First-principles data

According to PBEsol on r2SCAN+rVV10 geometries, a metal–ferroelectric–metal stack (P4mm PbTiO3 (001) film, RhAl (001) electrodes with Rh termination, short-circuited) (thickness 17 cation planes, terminated by TiO2, RhAl in the CsCl structure strained to match the ferroelectric, abrupt junctions, single-domain state) (remark: not checked against measurements; the electrode is strained by up to 7.8%; carriers spilled into the film in r2SCAN+rVV10, so barriers and fields reflect a pinned band edge, not the interface) has an internal electric field along the film normal (positive along the polarization) of -2.9 MV/cm.
According to TASK on r2SCAN+rVV10 geometries, a shorted capacitor of wurtzite AlN (0001) between Rh(001) electrodes (8 cation planes thick, fcc Rh strained to fit the film, abrupt single-domain model) (remark: not checked against measurements) has an internal electric field along the film normal (positive along the polarization) of -0.4 MV/cm.
At the LDA on r2SCAN+rVV10 geometries level, an MFM capacitor at V = 0 (film: Pca21 Hf0.5Zr0.5O2 (001), both electrodes: Mo (110)) (8 cation planes thick, ordered alloy, bcc Mo strained to fit the film, abrupt single-domain model, polarization counted from cubic fluorite, with 1/2 O removed and 1/2 N added for each outermost cation at its top interface, polarized away from the top interface) (remark: not checked against measurements) shows an internal electric field along the film normal (positive along the polarization) of -0.5 MV/cm.
According to TASK on r2SCAN+rVV10 geometries, a tetragonal P4mm PbZr0.5Ti0.5O3(001) ferroelectric capacitor with Pt(001) electrodes under short-circuit boundary conditions (17 cation planes thick, ending in PbO, ordered alloy, fcc Pt strained to fit the film, abrupt single-domain model) (remark: not checked against measurements) has an internal electric field along the film normal (positive along the polarization) of -1.6 MV/cm.
According to PBEsol on r2SCAN+rVV10 geometries, a shorted capacitor of tetragonal (P4mm) BaTiO3 (001) between Pt(001) electrodes (17 cation planes thick, ending in BaO, at -1% biaxial strain, fcc Pt strained to fit the film, abrupt single-domain model) (remark: not checked against measurements) has an internal electric field along the film normal (positive along the polarization) of 1.3 MV/cm.
At the TASK on r2SCAN+rVV10 geometries level, a shorted capacitor of tetragonal (P4mm) PbTiO3 (001) between Pt(001) electrodes (17 cation planes thick, ending in PbO, fcc Pt strained to fit the film, abrupt single-domain model) (remark: not checked against measurements) shows an internal electric field along the film normal (positive along the polarization) of -1.5 MV/cm.
At the TASK on r2SCAN+rVV10 geometries level, the short-circuited Pt/o-HfO2/Pt heterostructure (polar Pca2_1 phase, all layers (111)-oriented) (6-cation-layer monodomain film, abrupt interfaces, face-centered cubic platinum strained to match, cubic fluorite as the polarization reference) (remark: not checked against measurements; an electrode reconstructed) shows an internal electric field along the film normal (positive along the polarization) of 0.8 MV/cm.
At the RPBE on r2SCAN+rVV10 geometries level, a tetragonal P4mm BaTiO3(001) ferroelectric capacitor with Pd(001) electrodes under short-circuit boundary conditions (17 cation planes thick, ending in BaO, fcc Pd strained to fit the film, abrupt single-domain model) (remark: not checked against measurements) shows an internal electric field along the film normal (positive along the polarization) of -0.8 MV/cm.
According to RPBE on r2SCAN+rVV10 geometries, an MFM capacitor at V = 0 (film: Pca21 Hf0.5Zr0.5O2 (111), both electrodes: Ru (0001)) (6 cation planes thick, ordered alloy, hcp Ru strained to fit the film, abrupt single-domain model, polarization counted from cubic fluorite, with 1/2 O removed for each outermost cation at its top interface, polarized toward the top interface) (remark: not checked against measurements) has an internal electric field along the film normal (positive along the polarization) of -1.0 MV/cm.
At the RPBE on r2SCAN+rVV10 geometries level, an MFM capacitor at V = 0 (film: Pca21 Hf0.5Zr0.5O2 (001), both electrodes: W (110)) (monodomain layer 8 cation planes thick, ordered cation sublattice, abrupt junctions, bcc W strained to be commensurate with the layer, P measured from cubic fluorite, O-rich upper interface (1/6 extra per outermost cation), polarized toward it) (remark: not checked against measurements) shows an internal electric field along the film normal (positive along the polarization) of 1.4 MV/cm.
According to PBEsol in Quantum ESPRESSO on r2SCAN+rVV10 geometries, a shorted capacitor of wurtzite GaN (0001) between N-ended TaN(111) electrodes (8 cation planes thick, rock-salt TaN strained to fit the film, abrupt single-domain model) (remark: not checked against measurements; an electrode reconstructed) has an internal electric field along the film normal (positive along the polarization) of -1.6 MV/cm.
According to LDA on r2SCAN+rVV10 geometries, a shorted capacitor of wurtzite Al0.67Sc0.33N (0001) between Pt(111) electrodes (8 cation planes thick, ordered alloy with zigzag chains of the rarer cation, fcc Pt strained to fit the film, abrupt single-domain model, with 1/3 H added for each outermost cation at its top interface, polarized toward the top interface) (remark: not checked against measurements) has an internal electric field along the film normal (positive along the polarization) of 1.3 MV/cm.
According to LDA on r2SCAN+rVV10 geometries, (0001)-oriented wurtzite AlN between short-circuited aluminum-terminated NiAl(001) electrodes (8 cation layers thick, CsCl-type NiAl strained to match the film, abrupt interfaces, single domain) (remark: not checked against measurements; the electrode is strained by up to 6.0%) has an internal electric field along the film normal (positive along the polarization) of 4.9 MV/cm.
At the r2SCAN+rVV10 level, a tetragonal P4mm PbTiO3(001) ferroelectric capacitor with V(001) electrodes under short-circuit boundary conditions (17-cation-layer film, PbO termination, bcc-V strained to the film lattice, abrupt monodomain model) (remark: not checked against measurements; the electrode is strained by up to 7.9%; carriers spilled into the film in r2SCAN+rVV10, so barriers and fields reflect a pinned band edge, not the interface) shows an internal electric field along the film normal (positive along the polarization) of 0.3 MV/cm.
According to TASK on r2SCAN+rVV10 geometries, the Al(111)/wz-Al0.67Sc0.33N(0001)/Al(111) heterostructure under short-circuit conditions (16 cation layers thick, ordered alloy with minority cations in zigzag chains, fcc Al strained to match the film, abrupt interfaces, single domain) (remark: not checked against measurements; an electrode reconstructed) has an internal electric field along the film normal (positive along the polarization) of 0.7 MV/cm.
According to PBEsol on r2SCAN+rVV10 geometries, a shorted capacitor of wurtzite AlN (0001) between V(110) electrodes (8 cation planes thick, bcc V strained to fit the film, abrupt single-domain model) (remark: not checked against measurements) has an internal electric field along the film normal (positive along the polarization) of 5.5 MV/cm.
According to PBEsol on r2SCAN+rVV10 geometries, the Ag(111)/wz-GaN(0001)/Ag(111) heterostructure under short-circuit conditions (8-cation-layer film, fcc Ag electrodes strained to the film's lattice, monodomain, sharp interfaces) (remark: not checked against measurements) has an internal electric field along the film normal (positive along the polarization) of -4.4 MV/cm.
At the LDA on r2SCAN+rVV10 geometries level, a shorted capacitor of polar (Pca21) ZrO2 (111) between Ti(0001) electrodes (6 cation planes thick, hcp Ti strained to fit the film, single domain, polarization counted from cubic fluorite) (remark: not checked against measurements; the electrode is strained by up to 7.4%; an electrode reconstructed; an interface reacted) shows an internal electric field along the film normal (positive along the polarization) of 0.5 MV/cm.
According to TASK on r2SCAN+rVV10 geometries, (0001)-oriented wurtzite Al0.67Sc0.33N between short-circuited titanium-terminated TiN(111) electrodes (8 cation planes thick, ordered alloy with zigzag chains of the rarer cation, at +2% biaxial strain, rock-salt TiN strained to fit the film, abrupt single-domain model) (remark: not checked against measurements) has an internal electric field along the film normal (positive along the polarization) of 6.8 MV/cm.
According to RPBE on r2SCAN+rVV10 geometries, a shorted capacitor of wurtzite Al0.86Sc0.14N (0001) between Pt(111) electrodes (8 cation planes thick, ordered alloy with zigzag chains of the rarer cation, fcc Pt strained to fit the film, abrupt single-domain model) (remark: not checked against measurements) has an internal electric field along the film normal (positive along the polarization) of 1.2 MV/cm.
According to LDA on r2SCAN+rVV10 geometries, the Cu(001)/wz-AlN(0001)/Cu(001) heterostructure under short-circuit conditions (8-cation-layer film, fcc Cu electrodes strained to the film's lattice, monodomain, sharp interfaces) (remark: not checked against measurements; the electrode is strained by up to 6.4%) has an internal electric field along the film normal (positive along the polarization) of -4.9 MV/cm.
At the TASK on r2SCAN+rVV10 geometries level, a shorted capacitor of tetragonal (P4mm) KNbO3 (001) between Au(001) electrodes (17 cation planes thick, ending in KO, fcc Au strained to fit the film, abrupt single-domain model) (remark: not checked against measurements; a band edge is near the Fermi level in r2SCAN+rVV10, so carriers may spill into the film) shows an internal electric field along the film normal (positive along the polarization) of -1.4 MV/cm.
At the PBEsol on r2SCAN+rVV10 geometries level, an MFM capacitor at V = 0 (film: Pca21 Hf0.5Zr0.5O2 (001), both electrodes: Cu (111)) (8 cation layers thick, ordered alloy, fcc Cu strained to match the film, abrupt interfaces, single domain, polarization relative to cubic fluorite) (remark: not checked against measurements) shows an internal electric field along the film normal (positive along the polarization) of 2.4 MV/cm.
At the LDA on r2SCAN+rVV10 geometries level, the short-circuited Zr/wz-AlN/Zr heterostructure with all layers (0001)-oriented (8 cation planes thick, hcp Zr strained to fit the film, single domain) (remark: not checked against measurements; an electrode reconstructed; an interface reacted) shows an internal electric field along the film normal (positive along the polarization) of 2.5 MV/cm.